Simulation summary

LDA gives C₆Ge₃NbTa₂ (space group P3m1) a density of states within about 0.4 eV of the Fermi level of 0.357 states/eV per atom.
HSE06 predicts that Au₈InSn₂ (space group C2/m) ((001) biaxial strain, ε = -0.75%) has a density of states within about 0.4 eV of the Fermi level of 0.273 states/eV per atom.
PBEsol gives FeMnNiPt (space group Pmmm) (external pressure of 4.5 GPa) a density of states within about 0.4 eV of the Fermi level of 0.909 states/eV per atom and a largest spin moment on one atom of 2.943 μB.
PBEsol gives C₇Ta₆Zr (space group C2/m) ((001) biaxial strain, ε = +1%) a density of states within about 0.4 eV of the Fermi level of 0.300 states/eV per atom, an energy relative to the unstrained cell of 4.535 meV/atom and a mean in-plane stress, positive in tension of 6.399 GPa.
HSE06 gives Ge₆Ir₄Mn (space group I4̄2m) (remark: not the ground state) a density of states within about 0.4 eV of the Fermi level of 0.132 states/eV per atom, a spin polarisation near the Fermi level of -6.27 % and a largest spin moment on one atom of 4.670 μB.
HSE06 gives Y3Pt4As4 (space group Immm) (on the lattice of Y3Ni4As4) a density of states within about 0.4 eV of the Fermi level of 0.281 states/eV per atom.
PBEsol predicts that Al₃O₂Sc₉ (space group P3̄m1) (-3.6% uniaxial deformation along [112̄0], cell otherwise fixed) (remark: doubtful: the average over energy may be far from the value at the Fermi level itself, and can even change the other way) has a density of states within about 0.4 eV of the Fermi level of 0.817 states/eV per atom.
LDA predicts that ordered AlSb₀.₅As₀.₅ (space group P6̄m2) has a density of states within about 0.4 eV of the Fermi level of 0.343 states/eV per atom.
PBEsol predicts that Au6Si2O7 (space group C2/m) has a density of states within about 0.4 eV of the Fermi level of 0.145 states/eV per atom.
r2SCAN predicts that Al₂C₂Ta (space group Imm2) has a density of states within about 0.4 eV of the Fermi level of 0.344 states/eV per atom and an energy relative to the C2/c order of 16.06 meV/atom.
LDA gives Al₃Ni₂Ru₄SiTi₂ (space group I4mm) ((001) biaxial strain, ε = -3%) a density of states within about 0.4 eV of the Fermi level of 0.492 states/eV per atom.
PBEsol gives Cu₂SiTe₃ (space group Cm) (Imm2-ordered) a density of states within about 0.4 eV of the Fermi level of 0.181 states/eV per atom and an energy relative to the Cc order of 0.541 meV/atom.
HSE06 predicts that ordered TaReS₁.₅Te₂.₅ (space group P3m1) has a density of states within about 0.4 eV of the Fermi level of 0.340 states/eV per atom and a spin polarisation near the Fermi level of 21.12 %.
PBEsol gives FeGa (space group P4/mmm) (fixed PtFe cell) a density of states within about 0.4 eV of the Fermi level of 1.496 states/eV per atom and a largest spin moment on one atom of 1.611 μB.
SCAN+rVV10 predicts that CoCu₂O₃ (space group Pmmn) has a density of states within about 0.4 eV of the Fermi level of 0.433 states/eV per atom, a spin polarisation near the Fermi level of 3.81 % and a largest spin moment on one atom of 2.653 μB.
LDA predicts that iron(III) sulfide (Fe₂S₃) (space group P3̄1c) has a density of states within about 0.4 eV of the Fermi level of 1.073 states/eV per atom and a largest spin moment on one atom of 0.002 μB.
HSE06 predicts that O₈SbTi₃Zn₂ (space group R3̄m) (+2% biaxial strain in (101̄0), no Poisson relaxation) has a density of states within about 0.4 eV of the Fermi level of 0.231 states/eV per atom.
PBEsol gives AgCuPd₇Sn₃ (space group Imm2) (fixed Ni₇AgCuSn₃ cell) a density of states within about 0.4 eV of the Fermi level of 0.324 states/eV per atom.
r2SCAN predicts that Co₉Cr₂FeN₃ (space group P3̄m1) has a density of states within about 0.4 eV of the Fermi level of 0.544 states/eV per atom, a spin polarisation near the Fermi level of 17.75 % and a largest spin moment on one atom of 3.387 μB.
AM05 gives NiPt₃Si₈ (space group Pm3̄m) a density of states within about 0.4 eV of the Fermi level of 0.312 states/eV per atom.
PBEsol gives Au₂SnTe₃ (space group Cmc2₁) a density of states within about 0.4 eV of the Fermi level of 0.392 states/eV per atom.
r2SCAN gives Ag₅Cu₄Ge₂Sb (space group P3m1) a density of states within about 0.4 eV of the Fermi level of 0.333 states/eV per atom.
PBEsol predicts that Ca₅Li₂ (space group C2/c) has a density of states within about 0.4 eV of the Fermi level of 1.080 states/eV per atom.
LDA gives Ru3PtNi2 (space group Pmma) (on the lattice of Fe3PtNi2) a density of states within about 0.4 eV of the Fermi level of 1.283 states/eV per atom.